DFT results

[r²SCAN] ScAlO3 in R-3c: directionally averaged hole effective mass (harmonic mean) = 0.937 m0